Simulation summary

1. cancrinite-type SiO$_{2}$ at 8 bar and 440 K: PBE-D3(BJ) energy above the quartz form 10.4 kJ/mol per T